Hf₂IrSi₂ (P4/mbm, #127), (100) surface plane, 6.2 Å film; r²SCAN; surface energy γ 2.2 J/m2
MgLaRhGe₂ (I4̄m2, #119), (100) surface plane, 8.3 Å film; HSEsol (remark: doubtful: it includes the strain energy of another functional's geometry); surface energy γ 1.4 J/m2
Sc₃Ir₂Cu (Cmmm, #65), (100) surface plane, 9.1 Å film; vdW-DF3-opt2 (remark: doubtful: it includes the strain energy of another functional's geometry); surface energy γ 1.7 J/m2
Ca₄AlSn₃ (I4/mcm, #140), (101) surface plane, 13.3 Å film; PET-OMat-S (machine-learned potential); surface energy γ 0.7 J/m2
Cr₃Pd₂ (I4/mmm, #139), (110) surface plane, 3.9 Å film; LDA (remark: doubtful: it includes the strain energy of another functional's geometry); surface energy γ 2.4 J/m2
CaMg₅Ag₂ (Immm, #71), (100) surface plane, 9.0 Å film; r2SCAN+SOC (remark: doubtful: it includes the strain energy of another functional's geometry); surface energy γ 0.8 J/m2
MoIr₄Cu₃Al₄ (C2, #5), (100) surface plane, 12.2 Å film; HSE (remark: doubtful: it includes the strain energy of another functional's geometry); surface energy γ 2.2 J/m2
MgS2 (Pa-3), (001) surface, 15.2 Å film; HSE; surface energy γ 0.4 J/m2
La₂Zn₆Ge₃ (P6̄2m, #189), (101̄0) surface plane, 19.7 Å film; GGA-PBEsol; surface energy γ 1.2 J/m2
HfTaVC₂ (R3m, #160), (112̄0) surface plane, 9.3 Å film; r²SCAN; surface energy γ 3.2 J/m2
RhCu2Al3 (P-3m1), (11-20) surface, 4.2 Å film; HISS (remark: doubtful: it includes the strain energy of another functional's geometry); surface energy γ 1.5 J/m2
Y₃CuZn₂ (P4/mmm, #123), (110) surface plane, 9.8 Å film; GGA-PBEsol; surface energy γ 1.2 J/m2
TiPd₂ (I4/mmm, #139), (001) surface plane, 17.2 Å film; r2SCAN+SOC; surface energy γ 1.8 J/m2
U₂TlSe₆ (Immm, #71), (100) surface plane, 3.9 Å film; PBEsol+SOC; surface energy γ 0.6 J/m2
TaRh2Al (P4/mmm), (110) surface, 4.1 Å film; r²SCAN; surface energy γ 2.5 J/m2
Co₇Ga₃ (C2/m, #12), (100) surface plane, 11.3 Å film; optPBE-vdW (remark: doubtful: it includes the strain energy of another functional's geometry); surface energy γ 1.8 J/m2